DFT results

Task: estimate the r²SCAN result for LaAuGa [C2/m].
Answer: interband ε2 (0.5 eV) 57, interband ε2 (0.75 eV) 40, interband ε2 (1 eV) 26, interband ε2 (1.25 eV) 26, interband ε2 (1.5 eV) 24 and interband ε2 (2 eV) 18

Q: What does r²SCAN give for Pd₂Pt₃Ag [P-3m1]?
A: The interband ε2 (0.5 eV) is 128, the interband ε2 (0.75 eV) is 72, the interband ε2 (1 eV) is 40, the interband ε2 (1.25 eV) is 31, the interband ε2 (1.5 eV) is 27 and the interband ε2 (2 eV) is 17.

Q: What does r²SCAN give for YPdZnGa2 [I-4m2]?
A: The interband ε2 (0.5 eV) is 62, the interband ε2 (0.75 eV) is 34, the interband ε2 (1 eV) is 29, the interband ε2 (1.25 eV) is 20, the interband ε2 (1.5 eV) is 13 and the interband ε2 (2 eV) is 7.5.

Task: estimate the r²SCAN result for Zr₄InC₂Se [P-6m2].
Answer: interband ε2 (3 eV) 9.8 and interband ε2 (5 eV) 10

Q: What does r²SCAN give for CuInTiSe₃ [Cmcm]?
A: The interband ε2 (0.5 eV) is 16, the interband ε2 (0.75 eV) is 14, the interband ε2 (1 eV) is 14, the interband ε2 (1.25 eV) is 19, the interband ε2 (1.5 eV) is 17 and the interband ε2 (2 eV) is 13.

Q: What does r²SCAN give for Ni₄RhAl₅ [P4/mmm]?
A: The interband ε2 (3 eV) is 11 and the interband ε2 (5 eV) is 9.4.

Q: What does r²SCAN give for HfV₄Mn₅ [P4/mmm]?
A: The interband ε2 (3 eV) is 22 and the interband ε2 (5 eV) is 9.4.

Q: What does r²SCAN give for CaRhPtGa₂ [P4/nmm]?
A: The interband ε2 (0.5 eV) is 66, the interband ε2 (0.75 eV) is 45, the interband ε2 (1 eV) is 26, the interband ε2 (1.25 eV) is 24, the interband ε2 (1.5 eV) is 28 and the interband ε2 (2 eV) is 19.

Task: estimate the r²SCAN result for Cu₃Au₂ [Immm].
Answer: interband ε2 (0.5 eV) 63, interband ε2 (0.75 eV) 42, interband ε2 (1 eV) 15, interband ε2 (1.25 eV) 7.8, interband ε2 (1.5 eV) 4.6 and interband ε2 (2 eV) 8.8

Q: What does r²SCAN give for HfTi2Ga [P4/mmm]?
A: The interband ε2 (3 eV) is 12 and the interband ε2 (5 eV) is 7.2.

Q: What does r²SCAN give for Pd₂Pt₄In₂B [I4/mmm]?
A: The interband ε2 (0.5 eV) is 19, the interband ε2 (0.75 eV) is 23, the interband ε2 (1 eV) is 35, the interband ε2 (1.25 eV) is 39, the interband ε2 (1.5 eV) is 38 and the interband ε2 (2 eV) is 25.

Q: What does r²SCAN give for Sr₃Ni₂Zn₉ [Immm]?
A: The interband ε2 (0.5 eV) is 109, the interband ε2 (0.75 eV) is 52, the interband ε2 (1 eV) is 33, the interband ε2 (1.25 eV) is 22, the interband ε2 (1.5 eV) is 17 and the interband ε2 (2 eV) is 14.

Task: estimate the r²SCAN result for Cu₂TiSb [P4/mmm].
Answer: interband ε2 (3 eV) 16 and interband ε2 (5 eV) 11

Q: What does r²SCAN give for LaRu₄Ge₆ [I-42m]?
A: The interband ε2 (0.5 eV) is 46, the interband ε2 (0.75 eV) is 17, the interband ε2 (1 eV) is 14, the interband ε2 (1.25 eV) is 11, the interband ε2 (1.5 eV) is 15 and the interband ε2 (2 eV) is 14.

Q: What does r²SCAN give for La₈PdAu₂ [C2/m]?
A: The interband ε2 (0.5 eV) is 96, the interband ε2 (0.75 eV) is 63, the interband ε2 (1 eV) is 47, the interband ε2 (1.25 eV) is 39, the interband ε2 (1.5 eV) is 33 and the interband ε2 (2 eV) is 21.

Q: What does r²SCAN give for Ni2RhCu [P4/mmm]?
A: The interband ε2 (0.5 eV) is 99, the interband ε2 (0.75 eV) is 79, the interband ε2 (1 eV) is 61, the interband ε2 (1.25 eV) is 45, the interband ε2 (1.5 eV) is 37 and the interband ε2 (2 eV) is 22.